DFT results

third transition state in the aqueous oxidation of the Ge-Si bond of Ge(SiH3)(OH)2-SiH3 (a cluster model of SiGe) by peracetic acid, 3 further explicit waters, etchant at 1 mol/L, multistep oxidation; at this point: Ge-O forms, Ge-Si breaks, O-O breaks and 2 H transfers by B3LYP-D4/C-PCM → r(Ge–Si_leaving) 2.561 Å, imag. freq. (abs. value) 163 cm⁻¹, length of the forming Ge–O bond 2.757 Å, attack angle relative to the bond to the leaving group 40 deg
beta-gallium(III) oxide (C2/m), pair made of a gallium vacancy and substitutional germanium on the gallium site (V_Ga–Ge_Ga), charge 0, spin 1, on the Ga site with 4 O at a mean 1.84 Å and the Ga site with 4 O at a mean 1.84 Å, about C2h symmetry, nucleus: O with 2 Ga at 1.98 Å, with the most spin, mean of 2 alike by HSE06 → site-projected net spin of p character (PAW sphere) 0.735 electrons
a free-standing (100) film of 6 cation layers cut from polar orthorhombic (Pca21) ZrO2, polar axis c, 1×2 cell, bare, doped with 1 Si for Zr per 51 Å² cell, dopants in the second cation layer by r²SCAN+rVV10 (remark: not checked against measurements; includes the doped film's leaving its phase) → silicon doping energy ΔE for film + SiO2 (α-cristobalite) → doped film + ZrO₂ (monoclinic) 0.095 eV per Si, dopant-induced shift in the vacuum-level step ΔE_vac (dopant side minus far side) -0.06 eV
low-density a-InGaZnO₄ model with ρ = 5.24 g·cm⁻³, In atom (bonded to 5 O; 3.38 Å from the defect) at interstitial H (charge +1; as a hydroxyl; nearest metals Zn at 2.5 Å, Zn at 2.5 Å, In at 2.8 Å, In at 2.8 Å and Ga at 2.9 Å) by r²SCAN (remark: not checked against measurements; a learned potential made the glass; includes a lasting rearrangement of the glass; without the cell's charged background, about 0.2 eV higher per unit of positive charge; with the core hole its sign may differ) → In 1s binding energy shift in the initial-state approximation, relative to the In mean in the pristine film 0.05 eV, initial-state indium 1s core-electron binding energy minus that of the same atom without the defect -0.28 eV
hydrolytic cleavage of the silicon–oxygen bond of the SiO₂ model compound Si(OH)F₂-OSiH₃ facilitated by aqueous H₃PO₄, 3 additional explicit water molecules, 1 M etchant, associative mechanism by ωB97M-V/C-PCM//B3LYP-D4 (remark: this method missed its lab check; in ωB97M-V/SMD it lies below a neighboring minimum, so is no barrier from that side) → G(TS3, H transfer) − G(isolated reactants) at 25 °C 37.9 kJ mol⁻¹
H₂* + F* → HF* + H* step on the Al-terminated (100) facet of RuAl by RPBE//rev-vdW-DF2 (remark: not checked against measurements) → reaction energy for separately adsorbed reactants and products 1.55 eV
C on Se's site in free-standing monolayer 2H-WSe2 by HSE06 (remark: such sites, shapes and spins missed their lab check) → net spin polarization N_↑ − N_↓ in the 0 charge state 0.0 μ_B, d_min(C–W) in charge state 0 2.02 Å, net Bader charge of C in the 0 charge state -1.08 e, net spin polarization N_↑ − N_↓ in the -1 charge state 1 μ_B, d_min(C–W) in charge state -1 2.03 Å, net Bader charge of C in the -1 charge state -1.13 e
gaseous GaF2(OH), name: difluoro(hydroxo)gallium by ωB97M-V//ωB97X-D3(BJ) → ΔE_relax (cation, neutral geometry → cation geometry) -0.96 eV, anion energy change on optimisation from the neutral molecule's geometry -1.05 eV
yttrium gallium carbide (Y₃GaC) (Pm3̄m), cell and coordinates from the r²SCAN meta-GGA by r²SCAN+SOC (remark: its Fermi surface is small, so slight doping could change this greatly) → ⟨v_F⟩ 2.50 ×10⁵ m/s
gaseous Ni(O)H⁻, triplet, anion of: hydridooxonickel by ωB97X-D3(BJ) → harmonic frequency ω_1 (of 4 modes, lowest first) 312 cm⁻¹, harmonic frequency ω_2 (of 4 modes, lowest first) 313 cm⁻¹, harmonic frequency ω_3 (of 4 modes, lowest first) 872 cm⁻¹, harmonic frequency ω_4 (of 4 modes, lowest first) 1575 cm⁻¹
otherwise Cl-passivated Si(001)-2×1 surface, reaction C2H4(g) → C2H4* (addition to dangling bonds; one C atom bonds to each site) at the two atoms of one dimer (bare Ge and bare Ge), 2.36 nm² surface cell by transition-state theory on RPBE//r²SCAN+rVV10 (remark: r2SCAN+rVV10 missed its lab check on barriers) → log10 of the rate in s⁻¹ per unoccupied site for gas-phase reactant at 1 Torr crossing the barrier at 400 °C 0.8, log10 of the rate in s⁻¹ per unoccupied site for gas-phase reactant at 1 Torr crossing the barrier at 600 °C 1.0, log10 of the rate in s⁻¹ per unoccupied site for gas-phase reactant at 1 Torr crossing the barrier at 800 °C 1.2, log10 of the rate in s⁻¹ per unoccupied site for gas-phase reactant at 1 Torr crossing the barrier at 1000 °C 1.3
gaseous Ru(CO)3(NCMe), name: (acetonitrile)tricarbonylruthenium by ωB97X-D3(BJ) → zero-point vibrational energy 1.972 eV
a-InGaZnO (In:Ga:Zn = 1:2:1), O atom (bonded to 1 In and 2 Ga; 3.85 Å from the defect) at interstitial H (charge -1; as a hydroxyl; nearest metals Ga at 2.3 Å, In at 2.4 Å, Ga at 2.6 Å, Zn at 2.6 Å and In at 2.6 Å) by LAK on r²SCAN geometries (remark: such values missed their lab check; a learned potential made the glass; metals trap two of the electrons, and in HSE06 such forms are almost never as stable as charge +1; includes a lasting rearrangement of the glass; the sign means little, as η is near 1) → ¹⁷O quadrupole coupling constant (C_Q) -4.90 MHz
vanadium disilicide (VSi₂) (P6₂22), silicon vacancy (Vac_Si) by r²SCAN + dilute-defect thermodynamics with r²SCAN vibrations (remark: this method missed its lab check on diffusion in compounds) → lg c_d at thermal equilibrium, 400 °C, stoichiometric material, c_d per lattice site -15.2, lg c_d at thermal equilibrium, 400 °C, +0.2 at.% Si off stoichiometry, c_d per lattice site -21.3, lg c_d at thermal equilibrium, 400 °C, +0.2 at.% V off stoichiometry, c_d per lattice site -11.2
Hf₀.₅Zr₀.₅O₂ with the monoclinic P21/c crystal structure, +3% biaxial strain relative to the polar phase's (001) plane, lowest-energy orientation for this phase, one Hf₁₆Zr₁₆O₆₄ SQS cell by r²SCAN+rVV10 → beta angle of the monoclinic unit cell 99.6 deg, volume/cation 35.25 Å3, σ_in-plane, mean (+ tensile, − compressive) 3.9 GPa
monoclinic (P21/c) ZrO2, clamped to the polar phase's (101) plane at +2% biaxial strain, in its own lowest orientation by r²SCAN+rVV10 → beta angle of the monoclinic unit cell 94.6 deg, volume/cation 33.19 Å3, σ_in-plane, mean (+ tensile, − compressive) -9.9 GPa
diamond cubic silicon (Fd3̄m), nitrogen–vacancy pair (V_Si–N_Si), +1 charge state, C_3v configuration by PBEsol at r²SCAN's lattice → ⟨d(N–Si)⟩ (defect N, 3 neighbors, 64-site cell, 1 k-point) 1.835 Å
Pca2_1 Hf₀.₅Zr₀.₅O₂ (101) slab in vacuum (12 cation layers), (1×2) slab polarized along c, alternating planes of hafnium and zirconium, 1 O²⁻ per 74 Å² cell taken from the negative face and placed on the positive face by r²SCAN+rVV10 (remark: not checked against measurements) → mean metal–ligand bond distance ⟨d⟩ in metal layer 7 numbered from the positive polar face 2.140 Å, mean metal–ligand bond distance ⟨d⟩ in metal layer 8 numbered from the positive polar face 2.139 Å, mean metal–ligand bond distance ⟨d⟩ in metal layer 9 numbered from the positive polar face 2.140 Å, mean metal–ligand bond distance ⟨d⟩ in metal layer 10 numbered from the positive polar face 2.139 Å, mean metal–ligand bond distance ⟨d⟩ in metal layer 11 numbered from the positive polar face 2.123 Å, mean metal–ligand bond distance ⟨d⟩ in metal layer 12 numbered from the positive polar face 2.066 Å
rutile (titania), oxygen vacancy (V_O), charge +1, spin 1/2, about Cs symmetry, nucleus: Ti with 6 O at 1.87 to 2.02 Å, 2.82 Å from the atom with the most spin by HSE06 (remark: hardly checked against measurements for such a metal; the defect's images may have set the spin's place; much of the isotropic part may be the PAW potential's error; its structure isn't quite that of the measured centre; the orbital term is left out, and may be large) → isotropic hyperfine parameter a for ⁴⁷Ti 2.64 MHz
a-SiO₂ (4.1 OH/nm²), reaction C2H2N3* + H2 → triazole + H* at a full inhibitor layer of 1,2,4-triazole (bound by triazole + OH* → C2H2N3* + H2O; 3.4 per nm²), 1.45 nm² supercell by HSE06-D3(BJ)//r²SCAN+rVV10 (remark: r2SCAN+rVV10 missed its lab check on layers' densities and losses; one patch of a glass that a learned potential made; the slab has a lower form) → activation barrier from the adsorbed state 1.36 eV, energy of the transition state with respect to the separated reactants 1.23 eV, energy of the adsorbed products relative to the separated reactants -0.12 eV, ΔE_rxn (separated reactants → separated products) 0.60 eV, desorption energy E_des of the gas-phase product 0.73 eV
gaseous Cu(acac)(OH2)⁻, doublet, in loosely held pieces, anion of: (acetylacetonato)(aqua)copper by ωB97X-D3(BJ) → closest Cu-O distance 2.115 Å
amorphous In-Zn oxide (In:Zn = 1:3), O atom (bonded to 2 In and 2 Zn; 2.70 Å from the defect) at an O vacancy (charge 0; the missing O was bonded to 3 In and 1 Zn; nearest metals In at 2.0 Å, In at 2.0 Å, In at 2.7 Å, Zn at 2.7 Å and Zn at 2.9 Å) by r²SCAN (remark: such values missed their lab check; a learned potential made the glass; it may ionize in a larger cell) → ¹⁷O quadrupole coupling constant (C_Q) -2.25 MHz, asymmetry η_Q of the quadrupole coupling tensor 0.37
amorphous Mo72N18O10, melt-quenched by LDA on PBEsol geometries (remark: a learned potential made the glass) → Fermi-level density of states 0.63 states/(eV atom)
HfO₂/SiO₂ doped with La on (001)-oriented Si, mean line of the regular Si atoms inside the amorphous SiO2 on the channel's upper face in a stack by PBEsol on HSE06 geometries (remark: one small model of the interface; the frozen core made Si's shifts 12% too large in test molecules) → 1σ site-to-site variation in initial-state ΔBE(Si 2p) 0.25 eV
a-InGaZnO (In:Ga:Zn = 5:1:3), In atom (bonded to 6 O at 2.12 to 2.51 Å), undefected host, quenched structure no. 2 by r²SCAN (remark: such values missed their lab check, which had only other elements; a learned potential made the glass) → ¹¹⁵In nuclear quadrupole coupling constant (C_Q) -105 MHz, asymmetry η_Q of the quadrupole coupling tensor 0.56
a-InGaZnO (In:Ga:Zn = 3:2:1), In atom (neighbours O at 2.15, 2.18, 2.24, 2.24, 2.24 and 2.27 Å; nearest metal Ga at 3.16 Å; 5.03 Å from the defect) at an O vacancy holding one H (charge 0; as H on metal; the missing O was bonded to 1 In, 2 Ga and 1 Zn; nearest metals In at 1.8 Å, Ga at 2.0 Å, Zn at 2.2 Å, Ga at 2.5 Å and Ga at 3.5 Å) by r²SCAN (remark: not checked against measurements; a learned potential made the glass; it may ionize in a larger cell; this method's Ga and In couplings were 30 to 70% too small in two measured radicals; the isotropic part lacks core polarization; this form is never the stable one in HSE06) → isotropic hyperfine constant A_iso of ¹¹⁵In 84.8 MHz, ¹¹⁵In hyperfine coupling tensor principal component (smallest in magnitude) 82.5 MHz, second-strongest principal hyperfine coupling to the indium-115 nucleus 82.8 MHz, strongest principal hyperfine coupling to the indium-115 nucleus 89.1 MHz
wurtzite zinc(II) oxide, copper interstitial (Cuᵢ), charge state +1, free-carrier scattering neglected, defect concentration 1 × 10²⁰ cm⁻³, T = 300 K, RTA by r²SCAN + T-matrix and Boltzmann transport (remark: this method missed its lab check on dopants that give free carriers; the defect's scattering is probably a little low) → ν at 50% cumulative κ_L 2.3 THz, phonon MFP at 50% thermal conductivity accumulation 45 nm
wurtzite cadmium selenide (P6₃mc), substitutional sodium on the cadmium site (Na_Cd) by HSE06 + a hydrogenic model with r²SCAN's band mass (remark: spin-orbit coupling matters here, and is left out; not checked against measurements) → charge-state transition level (0/−) referenced to the VBM 0.10 eV, charge-state transition level (0/−) under the CBM 1.49 eV; vs measured: CdSe (P63mc): defect level above the valence band 0.109 eV (for Na, acceptor)
a-SiOₓ with x = 1.5 and one extra Ga atom, charge: +1, configurational average over supercells by HSE06 on r²SCAN geometries (remark: not checked against measurements; the glass is a bond-switching model) → barrier to diffuse 10 Å from its lowest-energy site 0.90 eV
W(110) with one W atom 4.4 Å below the surface replaced by Sb by BEEF-vdW on rescaled rev-vdW-DF2 geometries (remark: the same calculation in rev-vdW-DF2 missed its lab check on pure metals) → substitution energy of Sb for W (Sb referenced to gas-phase SbH₃ minus 3/2 H₂, W to solid W) 0.84 eV
one Al atom on free-standing graphene with a six-atom hole (one ring) whose 6 rim atoms each carry one H, at the transition state for passing through by r²SCAN+rVV10 → atom-to-midplane distance of the sheet 0.01 Å, Q_B(Al) 1.53 e, Hirshfeld magnetic moment of Al 0.56 μ_B, total spin moment of the cell 1 μ_B, closest Al–C distance 1.97 Å, energy required to deform the sheet 3.56 eV
an isolated pair of neutral B and C atoms, lowest electronic state found, relative to the separate atoms by scalar-relativistic PBE0 (remark: not checked against measurements) → interaction energy at a separation of 1.2 Å -2.928 eV